CrSe2 (Fd-3m, no. 227) / MACE-MPA-0 (machine-learned potential) (remark: doubtful: it includes the strain energy of another functional's geometry) / E − E_1T 20.14 meV/atom
HfSe2 (P63/mmc, no. 194) / LDA (remark: doubtful: it includes the strain energy of another functional's geometry) / E − E_1T 174.5 meV/atom
SnSe2 (P63/mmc, no. 194) / r2SCAN+rVV10 (remark: doubtful: it includes the strain energy of another functional's geometry) / E − E_1T 276.5 meV/atom
SnS2 (I-42d, no. 122) / LDA / E − E_1T 133.9 meV/atom